{"formula": "technetium(III) bromide", "sg": "Pmmn, No. 59", "case": "W incorporated on the Tc sublattice (WTc), 12.5% W", "xc": "HSE06", "electronic density of states near the Fermi level (within about 0.4 eV) [states/eV per atom]": 0.417}
{"formula": "L12 Fe3Ga", "xc": "HSE12", "remark": "doubtful: the run may have ended in a false, metastable or unconverged electronic or spin state", "electronic density of states near the Fermi level (within about 0.4 eV) [states/eV per atom]": 0.510, "spin polarization around the Fermi energy [%]": -55.74}
{"formula": "Sc4SeS3", "sg": "P63/mmc", "case": "neutral S vacancy (site 2 of 2), 48-atom cell", "xc": "r2SCAN+SOC", "electronic density of states near the Fermi level (within about 0.4 eV) [states/eV per atom]": 0.482}
{"formula": "Ba5V5O14 (barium vanadium oxide)", "sg": "P-3m1, No. 164", "case": "Ti incorporated on the vanadium sublattice (Ti_V) (site 2 of 3), 1 in 5", "xc": "LDA", "electronic density of states near the Fermi level (within about 0.4 eV) [states/eV per atom]": 0.419, "spin polarization around the Fermi energy [%]": 31.64, "net spin magnetic moment per cell [Bohr magnetons]": 3.955, "max. atomic spin moment ms [Bohr magnetons]": 1.345}
{"formula": "NbMo3S7Se", "sg": "Pm, No. 6", "case": "Bi incorporated on the Mo sublattice (BiMo) (next to 6 S), 1 in 6", "xc": "r2SCAN", "electronic density of states near the Fermi level (within about 0.4 eV) [states/eV per atom]": 0.186}
{"formula": "HfTiInN (hafnium titanium indium nitride)", "sg": "P-3m1, No. 164", "case": "neutral Hf-on-Ti antisite defect (HfTi), 32-atom cell", "xc": "HSE06", "electronic density of states near the Fermi level (within about 0.4 eV) [states/eV per atom]": 0.333}
{"formula": "Zn3TaNb2F18 (zinc tantalum niobium fluoride)", "sg": "Immm, No. 71", "xc": "r2SCAN", "remark": "doubtful: the average over energy may be far from the value at the Fermi level itself, and can even change the other way", "electronic density of states near the Fermi level (within about 0.4 eV) [states/eV per atom]": 1.016}
{"formula": "Rh3AlPt23 intermetallic", "sg": "Imm2, No. 44", "xc": "PBEsol", "electronic density of states near the Fermi level (within about 0.4 eV) [states/eV per atom]": 1.359}